First-principles data

[r2SCAN with HSE06 band edges] crystalline Re on a HfO2 substrate, with 2 O/nm² at the interface (remark: a learned potential made the glass; doubtful): hole barrier = 3.562 eV
[r2SCAN+rVV10 with HSE06 band edges] Im-3m Fe (110) on top of 6H SiC (0001)B (remark: this method failed a lab check: a barrier's change between two metals on one substrate): electron barrier = 0.94 eV, hole barrier = 1.98 eV
[r2SCAN+rVV10] film of P63/mmc Re (10-11) on I23 Bi12GeO20 (110): shortest distance across = 1.99 Å, interface dipole = 1.13 eV
[r2SCAN+rVV10 with HSE06 band edges] C2/c Nb2O5 (100) grown on F-43m AlSb (110): valence offset (film less substrate) = -3.40 eV, conduction offset (film less substrate) = -0.85 eV
[a dielectric-dependent hybrid with spin–orbit coupling] BaTi0.5Ge0.5O3/LaGa0.5In0.5O3 on LaScO3(001): hole barrier from the first layer into the second = 0.269 eV, computed first layer's gap = 3.930 eV, computed second layer's gap = 5.232 eV
[r2SCAN+rVV10 with HSE06 band edges] R-3m B13C2 (01-12) on top of P21/c La2Si2O7 (011) (remark: this method failed a lab check: a barrier's change between two metals on one substrate): electron barrier = 2.87 eV, hole barrier = 4.07 eV
[r2SCAN+rVV10] film of P213 CoSi (110) on Fm-3m AcH2 (110): work of separation = 2.45 J/m², shortest distance across = 1.79 Å, contact potential = 3.13 eV
[DFT (r2SCAN)] TiY on an Al2O3 substrate (remark: a learned potential made the glass): work function of the parted electrode = 2.960 eV, unrelaxed work of separation = 3.806 J/m²
[r2SCAN+rVV10] film of Fm-3m PaN (100) on Pnma Sr3GeO (010): shortest distance across = 2.11 Å, interface dipole = 0.45 eV
[HSE06 with spin–orbit coupling] GaSb/In0.375Al0.625As0.4375Sb0.5625 on InAs(001): electron barrier from the first layer into the second = 0.102 eV, hole barrier from the first layer into the second = 0.523 eV, computed first layer's gap = 0.610 eV, computed second layer's gap = 1.235 eV
[r2SCAN+rVV10 with HSE06 band edges] Fm-3m Ca (100) on top of Fd-3m MgRh2O4 (100) (remark: this method failed a lab check: a barrier's change between two metals on one substrate): electron barrier = 1.95 eV, hole barrier = 1.17 eV
[r2SCAN with HSE06 band edges] c-BN (001) contacted by Ta2C (remark: this method failed its lab check): electron barrier = 2.82 eV, hole barrier = 2.96 eV
[DFT (r2SCAN)] ScIn3 on c-BN(110): interface energy = 3.07 J/m²
[hybrid DFT (HSE06)] P-4m2 HgCdTe2 (112) [zincblende (110)] grown on P-4m2 InGaSb2 (112) [zincblende (110)], lattice match 4 (remark: not checked against measurements): valence offset (film less substrate) = -0.51 eV, conduction offset (film less substrate) = -0.17 eV
[r2SCAN+rVV10 with HSE06 band edges] P4/mbm Nb3B2(100) on P3221 SiO2(10-10) (remark: this method failed a lab check: a barrier's change between two metals on one substrate): electron barrier = 3.25 eV, hole barrier = 4.62 eV
[DFT (r2SCAN)] C in place of Si at the interface of CoSi2(111) on Si(111), type A, 1.95×10¹⁴ per cm² (remark: another sort of site lies lower; the contact is strongly strained; a lone dopant may differ; an idealized interface; this method failed its lab check): energy relative to the main interface site (in place of Si, in the interior of Si) = 0.07 eV, energy relative to the main interface site (in place of Si, in the sixth atomic layer of Si) = 0.05 eV, energy relative to the main interface site (in place of Si, in the third atomic layer of Si) = 0.00 eV, energy relative to the main interface site (in place of Si, in the second atomic layer of Si) = 0.21 eV, energy relative to the main interface site (in place of Si, in the first atomic layer of Si) = 0.60 eV, energy relative to the main interface site (in place of Co, in the interior of CoSi2) = 0.60 eV
[r2SCAN+rVV10 with HSE06 band edges] Pm-3m TbHg (100) on top of I-42m Cu2ZnGeS4 (001) (remark: this method failed a lab check: a barrier's change between two metals on one substrate; 4f levels left out): electron barrier = 1.06 eV, hole barrier = 0.60 eV
[DFT (r2SCAN)] crystalline Re3Zr on amorphous HfO2 (remark: a learned potential made the glass): work function of the parted electrode = 3.739 eV, unrelaxed work of separation = 3.655 J/m²
[r2SCAN with HSE06 band edges] largely disordered BaRu on a HfO2 substrate (remark: a learned potential made the glass; doubtful): hole barrier = 4.565 eV
[r2SCAN+rVV10 with HSE06 band edges] PtSeTe/MoSeS bilayer: electron barrier from the lower sheet into the upper = 0.529 eV
[r2SCAN+rVV10 with HSE06 band edges] P21/c As2Se3 (010) grown on F-43m InP (110): valence offset (film less substrate) = -0.30 eV, conduction offset (film less substrate) = 0.28 eV
[r2SCAN with hybrid band edges] InGaAs2 covered by PYO4 (remark: a learned potential made the glass; this method failed its lab check): electron barrier = 4.321 eV, hole barrier = 3.231 eV
[HSE06 with spin–orbit coupling] GaAs/In0.4375Al0.5625As0.375P0.625 on GaAs(001): electron barrier from the first layer into the second = 0.191 eV, hole barrier from the first layer into the second = 0.523 eV, computed first layer's gap = 1.304 eV, computed second layer's gap = 2.019 eV
[r2SCAN+rVV10] film of Fm-3m ZrN (100) on Fm-3m TaC (100): work of separation = 3.65 J/m², shortest distance across = 2.24 Å, contact potential = -1.54 eV
[r2SCAN+rVV10 with HSE06 band edges] MoSi2N4/MgAl2Se4 bilayer (remark: this method failed a lab check: barrier for holes): hole barrier from the lower sheet into the upper = 0.646 eV
[r2SCAN with HSE06 band edges] AlN (000-1) contacted by NbZn3 (remark: this method failed its lab check): electron barrier = 3.48 eV, hole barrier = 2.13 eV
[hybrid DFT (HSE06)] Se in place of As at the interface of Pd(001) on GaAs(001), 1.56×10¹⁴ per cm² (remark: a lone dopant may differ; an idealized interface; the same calculation in r2SCAN failed its lab check on Si and Ge): electron barrier = 0.57 eV, hole barrier = 0.78 eV
[DFT (r2SCAN)] crystalline Ru on a HfO2 substrate, with 7 O/nm² at the interface (remark: a learned potential made the glass): work function of the parted electrode = 6.117 eV, unrelaxed work of separation = 1.600 J/m²
[r2SCAN+rVV10] P63/mmc Ta2GaC(0001) on Pm-3m ThTe(111): shortest distance across = 2.90 Å, contact potential = 1.62 eV
[r2SCAN+rVV10] Cr (110) deposited on anti-rutile-type Ti2N (101): work of separation = 3.21 J/m², work of adhesion (at most twice the metal's surface energy) = 3.21 J/m², contact angle = 89 degrees, spacing = 1.96 Å
[r2SCAN+rVV10] Sr (111) deposited on orthorhombic perovskite-type SrHfO3 (001): spacing = 1.55 Å
[r2SCAN+rVV10] film of P63/mmc BaAgP (10-10) on I-42m Cu2CdSnTe4 (001): work of separation = 0.83 J/m², shortest distance across = 2.31 Å, interface dipole = -0.96 eV